Simulation summary

bare monoclinic ZrO2(-111), W atom (in Cl5W; bonded to 5 Cl, and to O of the surface) of reacted WCl6 (split into Cl5W (on O and Zr) and Cl (on Zr)), coverage 0.75 per nm² | PBEsol ΔSCF on r2SCAN+rVV10 geometries (remark: its lab check passed, but had no case like this; its calibration, in a metal, may not carry over; other products may be lower; less sure, as electrons probably drifted into a level that the hole pulls down; functionals disagree widely; less sure for a transition metal in a compound) | W 4f7/2 binding energy (referenced to the vacuum level of the adsorbate-free surface, calibrated to one measured line): 40.73 eV
zinc-blende CdTe (F-43m), Ge on Cd's site, charge 0, atom: Te with 3 Cd at 2.84 Å and 1 Ge at 2.89 Å, 2.9 Å from the defect | HSE06 ΔSCF on r2SCAN geometries (remark: such values missed their lab check, which had only other elements) | Te 3d core-level shift relative to the perfect crystal: -0.13 eV
Co(CO)2(ads) on (Al,Co)-terminated CoAl(110) with Al(CH3)(ads) already present at 6.6 nm⁻², in-plane cell area 0.91 nm² | optB88-vdW//rev-vdW-DF2 (remark: the same calculation in rev-vdW-DF2 missed its lab check on clean surfaces; the layer rearranges into a higher form than its reference, and a lower one may exist; an adsorbed state may be short-lived; a ligand is bound by another atom than usual) | E_ads − E_ads(clean surface), positive if weaker: 0.22 eV
O interstitial near the SiO2/4H-SiC(11-20) interface, depth 7.4 Å on the 4H-SiC side of interface 2, 1-C/2-Si bonded at q = +2, 4-fold Si bonded at q = -2 | HSE06 hybrid DFT (remark: one site in one model; one charge is only metastable; this method missed its lab check) | vertical transition level for charge -1 to 0 above the VBM of 4H-SiC: 3.21 eV | Franck-Condon relaxation energy in charge state 0 after the vertical transition from -1: 0.31 eV | offset ΔQ of the potential energy minima in the configuration coordinate diagram, 0/-1: 0.9 amu^½ Å